First-principles data

With r2SCAN ΔSCF on r2SCAN+rVV10 geometries, we obtain for a surface Co atom (bonded to H and 9 Co, and to Si of the adsorbate; 0.1 Å above the adsorbate-free surface's top heavy atom) beside the adsorbed product of the step SiH2Cl* → SiH2* + Cl* (earlier: SiH2Cl2 dissociates at its bond to Cl) on clean Co(0001) surface (adsorption density 1.19 nm⁻²) (remark: its lab check passed, but had no case like this; its calibration, in a metal, may not carry over; the product may have lower forms; about the mean of a spin-split line) a Co 2p3/2 BE (vs. E_F, one-point calibration to experiment) of 778.40 eV. Calculations on a surface Co atom (bonded to 7 Si, and to Cl of the adsorbate; 0.4 Å below the adsorbate-free surface's top heavy atom) beside intact adsorbed MoOCl4 on CoSi2(111) (bare, Si-Co-Si termination) (adsorption density 0.91 nm⁻²) with r2SCAN ΔSCF on r2SCAN+rVV10 geometries (remark: its lab check passed, but had no case like this; partly dissociated, with a bond stretched by over 18%; its calibration, in a metal, may not carry over; at best metastable, as a reacted form is lower) yield a Co 2p3/2 BE (vs. E_F, one-point calibration to experiment) of 778.27 eV. Calculations on a Co atom (in C12H9Co2O6; bonded to 4 C; one of 2 alike) of reacted dicobalt hexacarbonyl tert-butylacetylene (split into C12H9Co2O6 (on Pt) and H (on Pt)) on clean Pt(111) surface (adsorption density 0.94 nm⁻²) with RPBE ΔSCF on r2SCAN+rVV10 geometries (remark: its lab check passed, but had no case like this; its calibration, in a metal, may not carry over; other products may be lower; less sure for a transition metal in a compound) yield a Co 2p3/2 BE (vs. E_F, one-point calibration to experiment) of 779.14 eV. Calculations on a Co atom (bonded to H and 4 C, and to 3 Mo of the surface) of intact adsorbed dicobalt hexacarbonyl tert-butylacetylene on clean Mo(110) surface (adsorption density 0.65 nm⁻²) with RPBE ΔSCF on r2SCAN+rVV10 geometries (remark: its lab check passed, but had no case like this; partly dissociated, with a bond stretched by over 18%; its calibration, in a metal, may not carry over; less sure for a transition metal in a compound) yield a Co 2p3/2 BE (vs. E_F, one-point calibration to experiment) of 779.31 eV. Calculations on a Co atom (in C7H5CoO2; bonded to 7 C) of reacted CoCp(CO)2 (turned into C7H7CoNO2 (with NH2 from the slab, on Hf)) on aminated m-HfO2(001) with 3.8 bridging NH2/nm² and 3.8 bridging OH/nm² (adsorption density 0.95 nm⁻²) with r2SCAN ΔSCF on r2SCAN+rVV10 geometries (remark: its lab check passed, but had no case like this; the surface is metastable, as it has a lower form; its calibration, in a metal, may not carry over; other products may be lower; less sure for a transition metal in a compound) yield an E_B(Co 2p3/2) (adsorbate-free surface E_vac = 0, calibrated to one experimental line) of 784.13 eV.